formula & symmetry & theory & result \\
\hline
triclinic C10H13ClN4O3 & P-1 & r2SCAN+rVV10 & electron effective mass m* 5.10 m₀ \\
orthorhombic barium calcium palladium silicide (BaCaPdSi3) & Fmmm & DFT (r2SCAN) & elastic tensor component C11 157 GPa; elastic tensor component C12 34.0 GPa; elastic tensor component C13 52.8 GPa; elastic tensor component C22 98.3 GPa; elastic tensor component C23 29.8 GPa; elastic tensor component C33 143 GPa \\
tetragonal LaNiBN & P4/nmm & DFT (r2SCAN) & elastic tensor component C11 239 GPa; elastic tensor component C12 107 GPa; elastic tensor component C13 137 GPa; elastic tensor component C33 186 GPa; elastic tensor component C44 72.3 GPa; elastic tensor component C66 92.5 GPa \\
NaNF & P21/c & DFT (r2SCAN) & calculated energy band gap 4.55 eV \\